According to ωB97M-V//ωB97X-D3(BJ), the CBr2⁺ + I + 2e⁻ channel in electron ionization of gaseous CBr2I (remark: not checked against measurements) has a thermodynamic threshold (T = 0 K) of 10.45 eV.